Calculations on Sn on In's site next to Zn on Ga's site in InGaZnO4 [P2/m] (Ga and Zn ordered in rows, charge +1, spin 1/2, on the In site with 6 O at a mean 2.19 Å, about Cs symmetry) with r2SCAN on HSE06 geometries yield a sum of Ga atomic spin populations of -0.01 electrons, a sum of In atomic spin populations of 0.00 electrons, a sum of O atomic spin populations of 0.95 electrons, a sum of Sn atomic spin populations of 0.00 electrons and a sum of Zn atomic spin populations of 0.06 electrons.